Calculated properties

Task: estimate the r2SCAN+SOC result for substitutional copper on the zinc site (Cu(Zn)) (next to 4 Ta and 8 Zn) in tetragonal TaZn₃ in P4/mmm (1 of 24 replaced).
Answer: average DOS within approximately ±0.4 eV of the Fermi level 0.235 states/eV per atom

Q: What does HSE06 hybrid DFT give for substitutional bismuth on the manganese site (Bi(Mn)) in tetragonal MnAl (manganese aluminum) in P4/mmm (with 25% bismuth)?
A: The average DOS within approximately ±0.4 eV of the Fermi level is 0.395 states/eV per atom, the electron spin polarization in an energy window around E_F is -20.18 %, the total spin magnetic moment of the cell is 12.52 μ_B and the largest on-site spin moment is 4.395 μ_B.

Task: estimate the r2SCAN meta-GGA result for tetragonal NbRu₅Ta₂Ti₂ in P4/mmm.
Answer: average DOS within approximately ±0.4 eV of the Fermi level 0.540 states/eV per atom

Task: estimate the BEEF-vdW result for monoclinic Cr₂Hf₃Mn₇ in C2/m.
Answer: average DOS within approximately ±0.4 eV of the Fermi level 1.249 states/eV per atom, electron spin polarization in an energy window around E_F 13.91 % and largest on-site spin moment 0.739 μ_B

Q: What does vdW-DF2 give for Ge substituting for S (site 3 of 4) in 6R-TaS2 in R3m (1 in 16)?
A: The average DOS within approximately ±0.4 eV of the Fermi level is 0.608 states/eV per atom.

Q: What does SOGGA11 give for Zr5Ta3Co2Ni2 in Cm?
A: The average DOS within approximately ±0.4 eV of the Fermi level is 1.077 states/eV per atom.

Q: What does DFT-LDA give for orthorhombic MoSi₄Ti₃ in Pmmm?
A: The average DOS within approximately ±0.4 eV of the Fermi level is 0.648 states/eV per atom.

Q: What does GGA-PBEsol give for substitutional hafnium on the zirconium site (Hf(Zr)) (site 3 of 3) in tetragonal RuZr₅ in P4/mmm (1 of 20 replaced)?
A: The average DOS within approximately ±0.4 eV of the Fermi level is 1.106 states/eV per atom.

Task: estimate the OFR2 result for a neutral aluminum vacancy defect (Vac(Al)) (next to 8 Al and 2 Fe) in triclinic Al₁₁FeLa in P1̄ (calculated in a cell of 26 atoms).
Answer: average DOS within approximately ±0.4 eV of the Fermi level 0.467 states/eV per atom

Task: estimate the GGA-PBEsol result for substitutional phosphorus on the carbon site (P(C)) (site 1 of 4) in trigonal C₄Hf₅N₂Zr in P3m1 (1 of 16 replaced).
Answer: average DOS within approximately ±0.4 eV of the Fermi level 0.196 states/eV per atom

Task: estimate the r2SCAN meta-GGA result for Bi substituting for Y in Y2V2O7 in Fd-3m (1 in 8).
Answer: average DOS within approximately ±0.4 eV of the Fermi level 0.203 states/eV per atom, electron spin polarization in an energy window around E_F 99.61 %, total spin magnetic moment of the cell 8 μ_B and largest on-site spin moment 0.947 μ_B

Task: estimate the r2SCAN+SOC result for substitutional aluminum on the silicon site (Al(Si)) in tetragonal Ag₂GeSiSr in I4mm (1 of 5 replaced).
Answer: average DOS within approximately ±0.4 eV of the Fermi level 0.327 states/eV per atom

Task: estimate the HSE06 hybrid DFT result for substitutional germanium on the cobalt site (Ge(Co)) in trigonal AlCo₂Si₂ in P3̄m1 (1 of 12 replaced).
Answer: average DOS within approximately ±0.4 eV of the Fermi level 0.145 states/eV per atom

Task: estimate the r2SCAN meta-GGA result for a neutral Au vacancy in MnAuZn2 in I-4m2 (32-atom cell).
Answer: average DOS within approximately ±0.4 eV of the Fermi level 0.351 states/eV per atom, electron spin polarization in an energy window around E_F -25.49 %, total spin magnetic moment of the cell 32.25 μ_B and largest on-site spin moment 4.118 μ_B

Task: estimate the WC result for orthorhombic ordered Sn₁.₅Si₁.₅C in Pmm2.
Answer: average DOS within approximately ±0.4 eV of the Fermi level 0.186 states/eV per atom

Task: estimate the r2SCAN meta-GGA result for RuGa2Al6 in P31m.
Answer: average DOS within approximately ±0.4 eV of the Fermi level 0.258 states/eV per atom

Q: What does GGA-PBEsol give for substitutional indium on the aluminum site (In(Al)) in orthorhombic AlAu in Cmcm (1 of 12 replaced) (remark: doubtful)?
A: The average DOS within approximately ±0.4 eV of the Fermi level is 0.257 states/eV per atom.

Task: estimate the BEEF-vdW result for a neutral Pd-on-As antisite in La2PdZnAs2O2 in P-4m2 (32-atom cell).
Answer: average DOS within approximately ±0.4 eV of the Fermi level 0.380 states/eV per atom

Q: What does r2SCAN+SOC give for a neutral calcium vacancy defect (Vac(Ca)) (next to 6 Ca and 6 Sr) in trigonal Ca₄LaSr₂ in P3m1 (calculated in a cell of 28 atoms)?
A: The average DOS within approximately ±0.4 eV of the Fermi level is 1.335 states/eV per atom.

Task: estimate the r2SCAN+SOC result for monoclinic NbRh in P2/m.
Answer: average DOS within approximately ±0.4 eV of the Fermi level 0.925 states/eV per atom

Q: What does GGA-PBEsol give for Si substituting for Ge (4-fold site) in La2Rh4ZnGe3 in C222 (1 in 9)?
A: The average DOS within approximately ±0.4 eV of the Fermi level is 0.604 states/eV per atom.

Q: What does HSE06 hybrid DFT give for hexagonal CrTi₃Zr₂ in P6₃/mmc?
A: The average DOS within approximately ±0.4 eV of the Fermi level is 0.906 states/eV per atom.

Q: What does DFT-LDA give for trigonal ordered Hf₀.₅Ti₀.₅Te₂ in P3̄m1?
A: The average DOS within approximately ±0.4 eV of the Fermi level is 0.451 states/eV per atom.

Q: What does r2SCAN meta-GGA give for a neutral gallium vacancy defect (Vac(Ga)) (site 3 of 3) in tetragonal CoGa₄Ir₃Y₂ in P4̄m2 (calculated in a cell of 30 atoms)?
A: The average DOS within approximately ±0.4 eV of the Fermi level is 0.534 states/eV per atom.

Task: estimate the DFT-LDA result for orthorhombic GeNiSc in Pnma.
Answer: average DOS within approximately ±0.4 eV of the Fermi level 0.535 states/eV per atom

Task: estimate the HISS result for monoclinic Pt₄S₂Se₃Te₃ in Pm.
Answer: average DOS within approximately ±0.4 eV of the Fermi level 0.166 states/eV per atom

Q: What does GGA-PBEsol give for substitutional manganese on the platinum site (Mn(Pt)) (site 1 of 2) in orthorhombic AlPt₂ in Pnma (1 of 16 replaced)?
A: The average DOS within approximately ±0.4 eV of the Fermi level is 0.360 states/eV per atom, the electron spin polarization in an energy window around E_F is -2.47 %, the total spin magnetic moment of the cell is 4.154 μ_B and the largest on-site spin moment is 3.690 μ_B.

Q: What does r2SCAN meta-GGA give for tetragonal AlGa₃La₂Pt₄ in P4̄m2?
A: The average DOS within approximately ±0.4 eV of the Fermi level is 0.646 states/eV per atom.

Task: estimate the optB88-vdW result for a neutral ruthenium vacancy defect (Vac(Ru)) in tetragonal Al₄Co₂CuRu in P4/mmm (calculated in a cell of 32 atoms).
Answer: average DOS within approximately ±0.4 eV of the Fermi level 0.434 states/eV per atom

Q: What does r2SCAN meta-GGA give for a neutral native bismuth interstitial (Biᵢ) in trigonal Bi₂PtSc₆ in P31m (calculated in a cell of 27 atoms)?
A: The average DOS within approximately ±0.4 eV of the Fermi level is 0.882 states/eV per atom.

Q: What does OFR2 give for monoclinic BaCaO₆SrTa in Cm?
A: The average DOS within approximately ±0.4 eV of the Fermi level is 0.902 states/eV per atom.

Q: What does DFT-LDA give for HgPbTe2 in P4/mmm (remark: doubtful)?
A: The average DOS within approximately ±0.4 eV of the Fermi level is 0.448 states/eV per atom.